Computed values

DFT-PBE run on ordered Ta0.5Nb0.5 [Pm-3m] finished: density of states within about 0.4 eV of the Fermi energy = 1.376 states/eV per atom, ΔE_mix vs. Im-3m Ta and Im-3m Nb = -1.454 meV atom⁻¹
DFT (r2SCAN) run on ordered SrHf0.5Zr0.5O3 [I4/m] finished: theoretical smallest direct gap = 4.527 eV
HSE06@PBE run on ordered ZnS0.6Te0.4 [C2], (100) surface plane, 17.8 Å slab finished: theoretical smallest direct gap = 2.039 eV
revPBE run on ordered Ge0.0625Si0.9375 [P3m1], neutral silicon self-interstitial (Si_i), supercell size: 48 atoms, chemical potential limit: Ge-rich (remark: doubtful: it includes the strain energy of another functional's geometry) finished: ΔEf = 3.77 eV
PET-MAD-S 1.6+D3(BJ) (machine-learned potential) run on WMoSe4 [Pmmn], sheet, 1 layer finished: E_f = -0.60 eV per atom
SevenNet-0 (machine-learned potential) run on H4Pb2CuO4Br2 [P4mm] finished: elastic stiffness coefficient c44 = 4.87 GPa, Γ-point frequency of the computational cell's topmost phonon branch = 3453 cm-1, Poisson's ratio νH in the Hill approximation = 0.337, speed of sound (longitudinal, polycrystalline) = 2.716 km/s, transverse acoustic velocity vT in polycrystalline form = 1.346 km/s, θD^el = 176.9 K
DFT (r2SCAN) run on LiMgAs [F-43m], neutral missing magnesium atom (v_Mg), 48-atom simulation cell (remark: doubtful: the moment doesn't fit the electron count, so bands are partly filled on this k-mesh) finished: net spin magnetisation per cell = 0.885 μ_B, highest spin moment of any atom = 0.063 μ_B
DFT-PBEsol run on α-germanium(II) sulfide, 2D sheet, layer number N = 1 (remark: doubtful: it includes the strain energy of another functional's geometry) finished: E_f = -0.23 eV per atom
DFT-PBEsol run on ordered Ge0.875Si0.125 [R3m], arsenic-for-germanium substitution (As_Ge) (site 2 of 7), As doping level: 3.57% finished: theoretical gap between the highest occupied and lowest unoccupied levels = 0.000 eV
PET-MAD-S 1.6+D3(BJ) (machine-learned potential) run on BiSb3Se4Te2 [Pm] finished: E_f = -0.25 eV per atom
PBEsol+D3(BJ) run on LaOBiSe2, 2D sheet (remark: doubtful: it includes the strain energy of another functional's geometry) finished: E_f = -1.63 eV per atom
revTPSS run on HfSiSe [P4/nmm], (100) surface, 7.2 Å film finished: ionization potential = 4.65 eV